Simulation summary

compound & case & theory & remark & result \\
\hline
amorphous Al2O3 with 7.2 OH per nm² & MoO2Cl2 adsorbed on a full inhibitor layer of (diethylamino)trimethylsilane (bound by SiMe3(NEt2) + H* → SiC3H9* + C4H11N; 2.7 per nm²), less one molecule per cell,, 1.11 nm² cell & transition-state theory on ωB97M-V//r²SCAN+rVV10 & not checked against measurements; one patch of a glass that a learned potential made; the slab has a lower form; with estimated vibrations & Arrhenius activation energy of molecular desorption at 400 °C 1.25 eV; 250 °C rate constant for desorption as the intact molecule, as log10(k/s⁻¹) 5.7; 400 °C rate constant for desorption as the intact molecule, as log10(k/s⁻¹) 8.5; 550 °C rate constant for desorption as the intact molecule, as log10(k/s⁻¹) 10.1 \\
clean (0001) facet of Ru & (benzene)(1,3-cyclohexadiene)ruthenium adsorbed on a full inhibitor layer of aniline (bound by aniline → C6H6N* + ½ H2; 1.9 per nm²), less one molecule per cell,, 1.57 nm² cell & transition-state theory on optB88-vdW//r²SCAN+rVV10 & not checked against measurements; with estimated vibrations & Arrhenius activation energy of molecular desorption at 250 °C 2.47 eV; 150 °C rate constant for desorption as the intact molecule, as log10(k/s⁻¹) -11.3; 250 °C rate constant for desorption as the intact molecule, as log10(k/s⁻¹) -5.7; 350 °C rate constant for desorption as the intact molecule, as log10(k/s⁻¹) -1.9 \\